{"formula": "tantalum at the Σ17 (530) symmetric grain boundary with tilt axis [001] in body-centred cubic molybdenum", "case": "solute coverage of 1.15 nm⁻²", "xc": "r2SCAN", "remark": "this method missed its lab check", "segregation energy from its most stable site in bulk Mo (negative if bound) (most stable site) [eV]": -0.10}